Computed values

tetragonal MgLu₂O₄ in I4/mmm; PBEsol; electron band mass 0.34 m_0